Computed values

Crystal, Space group, Functional, Density of states within about 0.2 eV of the Fermi level [states/eV per atom], Shear modulus (Hill average) [GPa], Young's modulus (Hill average) [GPa], Elastic constant C11 [GPa], Elastic constant C12 [GPa], Elastic constant C13 [GPa]
Ti2Au4Cd3, P-3m1, PBEsol, 0.646, 30.50, 84.85, 211.4, 110.4, 81.76